DFT results

calcium rhodium boride (CaRh2B2) (space group #70), V_Ca (q = 0) defect, 30-atom cell, from the pure elements / r2SCAN meta-GGA / energy of formation: 3.5 eV
calcium platinum aluminum silicide (CaPt2AlSi) (space group #129), (100) surface, 8.3 Å film / HSE06 hybrid DFT / work function φ: 4.0 eV